First-principles data

TPSS run on monoclinic ordered GeS0.25Se1.75 (#6) (remark: doubtful: it includes the strain energy of another functional's geometry) finished: formation energy = -0.16 eV per atom
GGA-PBE run on monoclinic iridium platinum silicide IrPt3Si4 (#6) finished: density of states within about 0.2 eV of the Fermi level = 0.247 states/eV per atom
MACE-MPA-0 (machine-learned potential) run on Ti7PdSi8 (Pm) finished: shear modulus (Hill average) = 65.48 GPa, Young's modulus (Hill average) = 169.2 GPa, Poisson's ratio (Hill average) = 0.292, longitudinal speed of sound in a polycrystal = 6.891 km/s, transverse speed of sound in a polycrystal = 3.736 km/s, elastic Debye temperature = 506.2 K
GGA-PBEsol run on Pb3ZrTi2O9 (Cmm2) finished: hole mass (harmonic mean over directions) = 0.539 m_e
PET-MAD-S 1.6+D3(BJ) (machine-learned potential) run on rhombohedral ordered In0.25Al0.75P (#160), ε_biax = +0.75% in the (10-10) plane finished: energy relative to the unstrained cell = 1.250 meV/atom, mean in-plane stress, positive in tension = 1.179 GPa
optB88-vdW run on trigonal ZrTaS3Te (#156) finished: density of states within about 0.2 eV of the Fermi level = 0.836 states/eV per atom
GGA-PBE run on delafossite copper indium oxide, ε_biax = +1% in the (0001) plane finished: calculated band gap = 0.27 eV
GGA-PBE run on tetragonal ordered Sn0.2Ge0.8 (#119), +1.5% [100]/[001] shear strain finished: density of states within about 0.2 eV of the Fermi level = 0.066 states/eV per atom, energy relative to the unstrained cell = 0.729 meV/atom, shear stress = 0.609 GPa
HSE run on rhombohedral MnSbS3 (#148), ε_biax = -1.6% in the (0001) plane finished: calculated band gap = 0.49 eV
GGA-PBE run on TiTaO4 (Cmc21) finished: volume = 12.7 Å³ per atom
WC run on trigonal Al2ScBSb4 (#156) finished: calculated band gap = 0.00 eV
PET-OMat-S (machine-learned potential) run on monoclinic magnesium bismuth vanadium oxide MgBiVO5 (#14) finished: volume = 14.6 Å³ per atom
r²SCAN run on HfTaSi (Ima2) finished: density of states within about 0.2 eV of the Fermi level = 0.496 states/eV per atom
PBEsol+U run on PbV2P4O14 (P-1), on the lattice of CdV2P4O14 finished: magnetic moment = 0.19 μB per atom
GFN1-xTB (tight binding) run on trigonal Mo2W2S7Se (#156), at a pressure of 1 GPa (remark: doubtful: it relaxed to a cell whose proportions differ from the given one's by over 8%) finished: calculated smallest direct gap = 0.797 eV
GFN1-xTB (tight binding) run on orthorhombic ruthenium cobalt nickel silicide RuCo2NiSi8 (#65) (remark: doubtful: it relaxed to a cell whose proportions differ from the given one's by over 8%) finished: volume = 14.7 Å³ per atom
GGA-PBEsol run on Bi2SeTe2, 2D sheet finished: mean in-plane Young's modulus of the sheet = 58.53 N/m
GGA-PBEsol run on orthorhombic Mn2FePtNi12 intermetallic (#47), ε_biax = +2% in the (010) plane finished: longest distance from Fe to its first shell of neighbours = 2.542 Å, strain normal to the (010) plane = -2.420 %
GFN1-xTB (tight binding) run on SnSi3Ge4 (Pmm2), -1% biaxial strain in the (001) plane (remark: without LO-TO splitting) finished: highest zone-center phonon = 349 cm⁻¹
GGA-PBE run on orthorhombic Nb2CN (#25) (remark: without LO-TO splitting) finished: highest zone-center phonon = 600 cm⁻¹
PBE+D3(BJ) run on monoclinic tantalum platinum selenide TaPt3Se8 (#10), under biaxial strain of +3.6% in the (100) plane, other dimensions fixed finished: mean distance to the nearest neighbour = 2.560 Å, shortest distance from Se to its first shell of neighbours = 2.529 Å, longest distance from Se to its first shell of neighbours = 2.642 Å
GGA-PBEsol run on hexagonal Au2Cu intermetallic (#194) finished: density = 16.52 g/cm³, mean distance to the nearest neighbour = 2.607 Å, lattice constant a = 4.438 Å, lattice constant c = 5.391 Å, mean distance from the Cu site to its 11 nearest neighbours = 2.768 Å
GGA-PBEsol run on tausonite (strontium titanate), under biaxial strain of -3.6% in the (110) plane, other dimensions fixed finished: calculated smallest direct gap = 2.074 eV; vs lab value: unstrained SrTiO3 (Pm-3m): smallest direct gap 3.74 eV (photoelectrolysis quantum efficiency)
SevenNet-l3i5 (machine-learned potential) run on Ce3ZrO8 (C2/m), at 5 GPa (remark: without LO-TO splitting) finished: highest zone-center phonon = 582 cm⁻¹